Computed values

compound; case; theory; remark; result
clean W(110) surface; "tetrakis(tert-butoxo)hafnium adsorbed on a full inhibitor layer of 3-hexyne (bound by hexyne → C6H9* + ½ H2; 3.4 per nm²), less one molecule per cell,, 1.48 nm² cell"; optB88-vdW//r2SCAN+rVV10; "not checked against measurements; its electronic state is in doubt"; E_ads of the molecule (negative = bound) -1.37 eV
interstitial O in amorphous In-Ga-Zn oxide (In:Ga:Zn = 10:1:1); at a site where it rests at charge 0 as a peroxide ion, with O bonded to In at 2.18 Å, In at 2.26 Å, and O bonded to In at 2.16 Å, In at 2.22 Å; HSE; "a learned potential made the glass; not checked against measurements, and a related check on crystals missed; a single hole may be bound too weakly; one site in one model"; effective electron–electron correlation energy U -0.65 eV